{"compound": "Ni3Ti", "space_group": "P63/mmc", "method": "PET-OMat-S (machine-learned potential)", "formation energy [eV atom⁻¹]": -0.5, "experiment": "Ni3Ti (DO24, P63/mmc): formation enthalpy = -140 kJ/mol"}
{"compound": "CGe2Sn3", "space_group": "P-4m2", "system": "uniaxial [001] strain of +1.5%, laterally clamped", "method": "r2SCAN", "calculated band gap Eg [eV]": 0.0}